Relaxed structures from a DFT study of Li on Zn's site at the Zn core of the 30° Shockley partial in ZnS (F-43m)

They can include metastable forms and reference structures, such as a clean host or a free molecule. Learned potentials proposed many of the starting structures, and made any amorphous part.

The defect in the dipole's cell (LiS288Zn287, net moment 1 μB), relaxed in r2SCAN:
576
Lattice="20.4859 -18.6917 0.9476 19.2474 18.6917 -1.1336 0 0 15.2456" pbc="T T T"
Zn 12.669 9.689 -0.47
Zn 25.901 9.753 -0.521
S 12.691 12.038 -0.472
S 25.892 12.067 -0.483
S 21.552 5.831 -0.362
Zn 17.108 6.579 -0.366
Zn 23.735 6.631 -0.418
S 17.099 8.918 -0.402
S 23.711 8.953 -0.439
Zn 19.299 9.709 -0.394
S 19.314 12.043 -0.378
Zn 14.908 12.807 -0.394
Zn 21.514 12.842 -0.402
Zn 21.617 3.504 -0.276
S 21.556 15.173 -0.339
Zn 17.17 15.942 -0.305
S 17.454 -0.405 -0.06
S 24.019 -0.401 -0.073
Zn 13.031 0.355 -0.061
Zn 19.62 0.386 -0.086
Zn 26.154 0.439 -0.104
S 22.007 -3.502 0.095
Zn 17.569 -2.733 0.105
Zn 24.202 -2.738 0.113
S 15.395 -3.524 0.192
S 28.749 -3.442 0.213
Zn 15.447 -5.846 0.264
Zn 28.742 -5.815 0.298
S 11.008 -0.56 0.32
S 13.271 -6.664 0.393
Zn 11.037 -2.811 0.431
Zn 30.995 -2.719 0.53
Zn 8.85 -5.863 0.56
S 8.836 -3.555 0.637
S 35.443 -3.551 0.619
Zn 4.512 -2.712 0.745
Zn 35.589 0.36 0.745
S 31.142 -0.393 0.81
S 37.787 -0.413 0.76
Zn 9.02 0.385 0.846
S 4.602 -0.376 0.856
Zn 2.429 0.409 0.912
S 35.76 2.7 0.984
Zn 4.825 3.524 1.081
Zn 31.493 3.605 1.094
S 9.303 2.707 1.167
S 31.441 5.909 1.203
Zn 7.113 6.617 1.228
Zn 29.254 0.616 1.351
S 29.26 2.871 1.373
Zn 11.565 3.386 1.425
S 11.558 5.762 1.396
Zn 27.027 6.678 1.363
S 13.776 8.903 1.444
S 27.011 8.986 1.375
Zn 24.808 12.863 1.434
S 18.24 5.819 1.547
S 24.852 5.856 1.486
Zn 13.766 6.55 1.485
Zn 20.432 6.606 1.541
S 20.411 8.937 1.511
Zn 15.984 9.684 1.5
Zn 22.605 9.734 1.472
S 16.009 12.025 1.512
S 22.61 12.061 1.496
Zn 18.215 12.818 1.531
S 16.117 2.701 1.597
S 22.736 2.718 1.64
Zn 18.305 3.485 1.631
Zn 24.892 3.539 1.564
S 18.266 15.154 1.593
Zn 20.473 15.96 1.576
S 20.735 -0.401 1.835
S 27.3 -0.379 1.835
Zn 16.334 0.373 1.833
Zn 22.9 0.394 1.817
S 14.183 -0.42 1.884
S 23.089 -15.946 2.02
S 18.69 -3.51 2.017
S 25.356 -3.485 2.037
Zn 20.875 -2.732 1.989
Zn 18.701 -15.185 2.057
S 18.77 -12.848 2.132
S 25.376 -12.825 2.106
Zn 20.97 -12.057 2.099
S 20.991 -9.719 2.123
Zn 23.194 -8.942 2.122
S 23.189 -6.6 2.09
Zn 18.75 -5.84 2.099
Zn 25.394 -5.836 2.122
Zn 14.274 -2.741 2.096
Zn 27.57 -2.74 2.077
Zn 14.41 -12.053 2.218
S 27.622 -9.721 2.179
Zn 16.588 -8.947 2.177
S 16.56 -6.622 2.166
S 29.852 -6.605 2.222
S 14.395 -9.737 2.269
Zn 29.84 -8.969 2.27
Zn 12.164 -5.9 2.309
S 12.134 -3.603 2.317
Zn 9.971 -8.948 2.401
Zn 32.081 -5.871 2.376
S 32.118 -3.522 2.434
S 9.953 -6.639 2.451
Zn 34.354 -2.76 2.522
S 5.587 -3.506 2.637
Zn 7.796 -2.71 2.564
S 7.858 -0.383 2.708
S 34.486 -0.419 2.682
Zn 32.337 0.416 2.667
Zn 38.885 0.39 2.665
S 1.334 -0.393 2.812
Zn 5.706 0.414 2.768
Zn 34.694 3.501 2.889
S 32.482 2.73 3.006
S 5.928 2.75 2.986
Zn 8.177 3.483 3.061
S 8.216 5.835 3.139
Zn 30.348 6.675 3.117
S 10.457 8.924 3.242
Zn 28.129 3.633 3.275
S 28.139 5.925 3.264
Zn 10.446 6.56 3.284
Zn 12.671 9.684 3.342
Zn 25.901 9.753 3.291
S 12.694 12.035 3.341
S 25.892 12.067 3.329
S 12.755 2.669 3.376
S 14.907 5.799 3.403
Zn 17.108 6.579 3.445
Zn 23.734 6.632 3.393
S 17.099 8.918 3.41
S 23.711 8.954 3.373
Zn 19.299 9.708 3.417
S 19.315 12.043 3.434
Zn 14.911 12.804 3.416
Zn 21.515 12.842 3.409
S 26.007 2.749 3.479
Zn 14.956 3.456 3.478
Zn 21.616 3.505 3.537
S 21.552 5.832 3.45
S 21.557 15.173 3.472
Zn 17.179 15.937 3.504
S 19.44 2.712 3.551
S 24.02 -0.4 3.742
Zn 19.619 0.386 3.727
Zn 26.152 0.441 3.713
S 17.453 -0.405 3.752
Zn 13.031 0.355 3.751
Zn 21.995 -15.169 3.93
S 22.008 -3.502 3.906
Zn 17.568 -2.733 3.916
Zn 24.203 -2.738 3.924
S 19.79 -15.966 3.958
S 22.067 -12.83 4.002
Zn 17.679 -12.065 4.042
Zn 24.277 -12.051 4.012
S 24.306 -9.706 4.03
Zn 19.883 -8.948 4.03
S 19.866 -6.614 4.006
S 26.528 -6.584 4.039
Zn 22.062 -5.84 3.99
S 15.395 -3.524 4.004
S 28.755 -3.437 4.022
S 15.481 -12.861 4.114
S 17.686 -9.733 4.077
Zn 26.519 -8.94 4.077
Zn 15.447 -5.846 4.075
Zn 28.744 -5.817 4.109
S 11.008 -0.56 4.132
Zn 13.291 -8.972 4.183
S 13.27 -6.663 4.205
Zn 11.037 -2.811 4.243
S 11.077 -9.71 4.298
Zn 31.004 -2.762 4.332
Zn 8.85 -5.862 4.372
S 8.836 -3.555 4.449
S 35.446 -3.545 4.429
Zn 4.513 -2.712 4.556
S 31.193 -0.395 4.607
S 37.781 -0.414 4.564
Zn 35.604 0.377 4.592
S 4.603 -0.376 4.667
Zn 2.43 0.41 4.724
Zn 9.02 0.385 4.657
S 35.751 2.707 4.795
Zn 4.826 3.524 4.892
Zn 31.478 3.589 4.923
S 9.303 2.707 4.978
S 31.446 5.89 5.004
Zn 7.112 6.617 5.039
Zn 29.271 0.618 5.14
S 29.257 2.866 5.175
Zn 11.565 3.385 5.236
S 11.558 5.762 5.207
Zn 27.023 6.679 5.18
S 27.009 8.987 5.189
Zn 24.808 12.863 5.245
S 24.85 5.856 5.299
Zn 13.766 6.548 5.296
S 13.777 8.901 5.256
S 20.411 8.937 5.322
Zn 15.984 9.684 5.311
Zn 22.605 9.734 5.284
S 16.009 12.027 5.323
S 22.61 12.061 5.308
Zn 18.216 12.817 5.343
S 16.116 2.701 5.409
Zn 18.304 3.485 5.442
Zn 24.891 3.54 5.379
S 18.239 5.819 5.359
Zn 20.431 6.606 5.353
S 18.266 15.154 5.406
Zn 20.474 15.959 5.387
S 22.736 2.718 5.453
S 20.735 -0.401 5.647
S 27.328 -0.383 5.642
Zn 16.334 0.373 5.645
Zn 22.9 0.395 5.632
S 14.183 -0.42 5.696
S 23.089 -15.946 5.832
S 18.69 -3.511 5.828
S 25.36 -3.484 5.847
Zn 20.875 -2.733 5.8
Zn 18.706 -15.182 5.868
S 18.766 -12.847 5.943
S 25.376 -12.825 5.918
Zn 20.969 -12.057 5.91
S 20.99 -9.719 5.934
Zn 23.194 -8.942 5.933
S 23.189 -6.599 5.902
Zn 18.749 -5.841 5.91
Zn 25.394 -5.836 5.934
Zn 14.274 -2.741 5.908
Zn 27.574 -2.748 5.894
Zn 14.412 -12.058 6.029
S 27.622 -9.721 5.991
Zn 16.587 -8.95 5.988
S 16.56 -6.625 5.977
S 29.852 -6.606 6.033
S 14.394 -9.743 6.078
Zn 29.84 -8.971 6.082
Zn 12.164 -5.899 6.121
S 12.134 -3.603 6.129
Zn 9.968 -8.946 6.216
Zn 32.08 -5.879 6.189
S 32.117 -3.524 6.244
S 9.952 -6.638 6.264
Zn 34.357 -2.769 6.338
S 5.587 -3.506 6.449
Zn 7.796 -2.71 6.375
S 7.859 -0.383 6.519
S 34.498 -0.425 6.498
Zn 32.365 0.426 6.522
Zn 38.882 0.389 6.478
S 1.33 -0.393 6.621
Zn 5.708 0.414 6.58
Zn 34.7 3.511 6.713
S 5.928 2.75 6.797
S 32.487 2.735 6.821
Zn 8.178 3.482 6.873
Zn 30.352 6.664 6.925
S 8.216 5.833 6.95
Zn 28.132 3.623 7.098
S 28.142 5.915 7.073
Zn 10.446 6.558 7.095
S 10.456 8.921 7.053
Zn 25.898 9.754 7.104
S 25.891 12.068 7.141
S 12.755 2.669 7.188
S 14.906 5.799 7.215
Zn 23.732 6.633 7.207
S 17.098 8.918 7.221
S 23.709 8.954 7.185
Zn 12.671 9.681 7.154
Zn 19.299 9.708 7.229
S 12.695 12.031 7.152
S 19.314 12.043 7.246
Zn 14.911 12.802 7.23
Zn 21.515 12.842 7.22
S 26.01 2.742 7.288
Zn 14.956 3.456 7.29
Zn 21.615 3.505 7.349
S 21.55 5.832 7.262
Zn 17.108 6.58 7.257
S 21.557 15.173 7.284
Zn 17.178 15.936 7.319
S 19.439 2.712 7.363
Zn 19.618 0.386 7.539
Zn 26.168 0.435 7.527
S 17.453 -0.406 7.564
S 24.03 -0.401 7.551
Zn 13.03 0.355 7.562
Zn 21.994 -15.169 7.741
S 22.008 -3.502 7.716
Zn 17.568 -2.734 7.727
Zn 24.203 -2.739 7.735
S 19.785 -15.966 7.769
S 22.064 -12.831 7.812
Zn 24.275 -12.052 7.824
S 24.304 -9.707 7.842
Zn 19.883 -8.948 7.841
S 19.865 -6.614 7.817
Zn 22.061 -5.84 7.801
S 15.394 -3.526 7.815
S 28.754 -3.444 7.837
S 15.481 -12.856 7.927
Zn 17.682 -12.062 7.857
S 17.685 -9.732 7.888
Zn 26.517 -8.942 7.889
S 26.527 -6.587 7.85
Zn 15.447 -5.848 7.887
Zn 28.743 -5.823 7.924
S 11.008 -0.56 7.946
Zn 13.291 -8.976 7.994
S 13.27 -6.667 8.016
S 11.079 -9.72 8.106
Zn 11.037 -2.811 8.055
Zn 8.848 -5.861 8.184
S 35.444 -3.547 8.244
Zn 31.003 -2.771 8.151
S 8.835 -3.554 8.261
Zn 4.513 -2.712 8.368
S 31.197 -0.406 8.389
S 37.784 -0.415 8.375
Zn 35.607 0.375 8.427
S 4.603 -0.376 8.477
Zn 2.43 0.41 8.533
Zn 9.02 0.385 8.469
S 35.751 2.707 8.611
Zn 4.825 3.523 8.703
S 9.303 2.707 8.789
Zn 31.479 3.586 8.758
S 31.447 5.887 8.815
Zn 7.112 6.614 8.85
Zn 29.289 0.603 8.987
S 29.261 2.855 8.992
Zn 11.565 3.385 9.048
S 11.557 5.762 9.019
Zn 27.024 6.677 8.989
S 27.01 8.984 8.998
S 24.851 5.853 9.108
Zn 13.765 6.549 9.109
S 13.775 8.902 9.07
S 20.41 8.937 9.134
Zn 15.983 9.683 9.123
Zn 22.604 9.735 9.096
S 16.008 12.025 9.136
S 22.609 12.062 9.12
Zn 24.807 12.863 9.058
S 16.116 2.701 9.22
Zn 24.894 3.536 9.19
S 18.238 5.819 9.17
Zn 20.43 6.606 9.165
Zn 18.214 12.817 9.155
S 18.265 15.153 9.218
Zn 20.472 15.959 9.199
S 22.737 2.717 9.263
Zn 18.303 3.485 9.254
Zn 22.904 0.393 9.44
S 14.183 -0.421 9.507
S 20.737 -0.401 9.457
S 27.331 -0.39 9.456
Zn 16.334 0.372 9.456
S 23.087 -15.946 9.642
S 18.691 -3.511 9.639
Zn 20.875 -2.733 9.612
Zn 18.706 -15.182 9.684
S 25.374 -12.827 9.729
Zn 20.968 -12.058 9.723
S 20.988 -9.72 9.746
Zn 23.192 -8.944 9.745
S 23.186 -6.601 9.713
Zn 18.749 -5.841 9.722
Zn 25.391 -5.84 9.746
S 25.354 -3.488 9.657
Zn 27.57 -2.757 9.711
Zn 14.274 -2.741 9.719
S 18.765 -12.847 9.756
Zn 14.413 -12.059 9.849
S 27.62 -9.725 9.802
Zn 16.587 -8.95 9.801
S 16.559 -6.625 9.789
S 29.85 -6.614 9.846
S 14.394 -9.744 9.89
Zn 29.839 -8.977 9.894
Zn 12.164 -5.901 9.932
S 12.134 -3.605 9.939
Zn 9.969 -8.949 10.024
Zn 32.079 -5.885 10.002
S 9.952 -6.641 10.073
S 32.115 -3.538 10.053
Zn 34.351 -2.766 10.157
Zn 7.795 -2.71 10.187
S 5.586 -3.505 10.261
S 7.858 -0.383 10.331
S 34.495 -0.426 10.315
Zn 38.888 0.39 10.29
S 1.335 -0.394 10.43
Zn 5.706 0.414 10.392
Zn 32.355 0.414 10.358
Zn 34.698 3.501 10.54
S 5.928 2.749 10.609
S 32.486 2.729 10.644
Zn 8.177 3.481 10.684
Zn 30.352 6.665 10.739
S 8.215 5.833 10.762
Zn 28.137 3.626 10.915
S 28.142 5.918 10.882
Zn 10.446 6.558 10.908
S 10.456 8.921 10.866
Zn 25.9 9.752 10.914
S 12.754 2.668 10.999
S 14.906 5.799 11.027
Zn 23.734 6.632 11.017
S 17.098 8.918 11.033
S 23.71 8.953 10.996
Zn 12.669 9.687 10.969
Zn 19.298 9.709 11.041
S 12.69 12.036 10.97
S 25.892 12.067 10.952
Zn 14.907 12.805 11.041
Zn 21.514 12.842 11.032
S 26.013 2.741 11.098
Zn 14.956 3.456 11.101
S 21.552 5.831 11.073
Zn 17.108 6.58 11.069
S 19.314 12.043 11.058
S 21.556 15.173 11.096
Zn 17.17 15.941 11.13
S 19.44 2.712 11.173
Zn 21.616 3.504 11.159
Zn 19.619 0.385 11.348
Zn 26.166 0.432 11.339
S 17.453 -0.405 11.374
S 24.027 -0.402 11.36
Zn 13.03 0.355 11.373
S 22.007 -3.503 11.528
Zn 17.568 -2.734 11.539
Zn 24.203 -2.74 11.547
S 19.786 -15.965 11.581
Zn 21.993 -15.17 11.553
S 22.064 -12.832 11.623
Zn 24.275 -12.055 11.635
S 19.865 -6.614 11.629
Zn 22.061 -5.841 11.613
S 15.395 -3.525 11.626
S 28.73 -3.472 11.647
S 15.481 -12.86 11.742
Zn 17.679 -12.065 11.672
S 17.685 -9.733 11.701
S 24.302 -9.711 11.653
Zn 19.882 -8.949 11.654
Zn 26.514 -8.949 11.701
S 26.518 -6.596 11.662
Zn 15.447 -5.847 11.698
Zn 28.733 -5.838 11.737
Zn 13.291 -8.975 11.807
S 13.27 -6.665 11.827
S 11.007 -0.561 11.756
S 11.079 -9.718 11.915
Zn 11.037 -2.812 11.865
Zn 30.971 -2.769 11.942
Zn 8.849 -5.863 11.994
S 8.835 -3.556 12.072
S 35.443 -3.551 12.055
S 31.092 -0.449 12.102
Zn 4.512 -2.712 12.18
S 37.793 -0.414 12.179
S 4.602 -0.376 12.29
Zn 2.428 0.409 12.347
Zn 9.02 0.384 12.281
Zn 35.605 0.362 12.273
S 35.754 2.707 12.432
Zn 4.824 3.523 12.515
S 9.303 2.707 12.601
Zn 31.504 3.581 12.612
S 31.445 5.893 12.624
Zn 29.266 0.616 12.741
Zn 7.112 6.615 12.662
S 29.263 2.866 12.804
S 11.557 5.762 12.831
Zn 27.027 6.676 12.801
S 27.011 8.984 12.809
Zn 11.565 3.385 12.859
S 24.853 5.854 12.919
Zn 13.765 6.549 12.92
S 13.776 8.901 12.88
S 20.411 8.937 12.945
Zn 15.983 9.684 12.935
Zn 22.605 9.734 12.907
S 16.008 12.025 12.947
S 22.61 12.061 12.93
Zn 24.808 12.863 12.868
S 16.116 2.701 13.031
Zn 24.895 3.537 12.998
S 18.239 5.818 12.981
Zn 20.431 6.606 12.976
Zn 18.213 12.82 12.966
S 18.263 15.155 13.029
Zn 20.47 15.96 13.011
S 22.737 2.717 13.073
Zn 18.304 3.485 13.065
Zn 22.901 0.393 13.249
S 14.183 -0.421 13.318
S 20.735 -0.401 13.267
S 27.32 -0.384 13.272
Zn 16.334 0.372 13.267
Zn 20.875 -2.733 13.423
S 23.088 -15.946 13.454
Zn 18.698 -15.184 13.497
S 25.375 -12.826 13.54
Zn 20.97 -12.058 13.534
S 23.186 -6.601 13.525
Zn 18.749 -5.84 13.533
S 18.69 -3.51 13.45
S 25.354 -3.487 13.471
Zn 14.274 -2.741 13.531
Zn 27.569 -2.748 13.519
S 18.769 -12.847 13.568
S 20.99 -9.719 13.557
S 27.622 -9.724 13.614
Zn 16.587 -8.948 13.613
Zn 23.193 -8.943 13.556
S 16.56 -6.623 13.6
Zn 25.391 -5.838 13.557
Zn 14.41 -12.057 13.663
S 14.395 -9.74 13.701
Zn 29.84 -8.97 13.706
S 29.853 -6.609 13.658
Zn 12.164 -5.9 13.743
Zn 9.971 -8.949 13.835
Zn 32.076 -5.847 13.814
S 12.134 -3.604 13.751
S 9.953 -6.64 13.884
S 32.107 -3.504 13.866
Zn 7.796 -2.71 13.998
Zn 34.36 -2.717 13.962
S 5.586 -3.506 14.072
S 7.858 -0.383 14.142
S 34.493 -0.423 14.115
Li 32.305 0.398 14.096
Zn 38.88 0.383 14.103
S 1.332 -0.394 14.245
Zn 5.706 0.414 14.203
Zn 34.663 3.514 14.348
S 5.928 2.75 14.42
S 32.5 2.745 14.474
Zn 8.177 3.482 14.496
Zn 30.357 6.666 14.547
S 8.216 5.834 14.574
Zn 28.137 3.622 14.721
S 28.144 5.917 14.695
Zn 10.446 6.56 14.719
S 10.456 8.922 14.677
S 12.755 2.669 14.811
S 14.907 5.799 14.838
S 26.009 2.746 14.91
Zn 14.956 3.456 14.912
S 19.44 2.712 14.985
S 19.789 -15.969 15.392
Zn 21.993 -15.17 15.364
S 22.066 -12.831 15.435
Zn 24.276 -12.052 15.446
S 19.866 -6.611 15.44
Zn 22.062 -5.839 15.425
Zn 17.685 -12.057 15.481
S 17.69 -9.726 15.512
S 24.305 -9.707 15.464
Zn 19.886 -8.945 15.465
Zn 26.518 -8.941 15.511
S 26.526 -6.586 15.473
S 15.492 -12.843 15.554
Zn 13.291 -8.974 15.617
S 11.079 -9.716 15.727
